Simulation summary

[PBEsol ΔSCF on r2SCAN+rVV10 geometries] clean Pd(111), surface Pd atom (bonded to 9 Pd, and to Ga of the adsorbate; level with the adsorbate-free surface's top heavy atom; one of 3 alike) beside reacted GaMe3 (split into CH3Ga (on Pd) and 2 × CH3 (on Pd)), adsorbate coverage of 0.95 per nm² (remark: its lab check passed, but had no case like this; other products may be lower): Pd 3d5/2 BE (vs. EF, one-point calibration to experiment) = 335.29 eV, ΔBE(Pd 3d5/2) vs. the substrate peak = 0.20 eV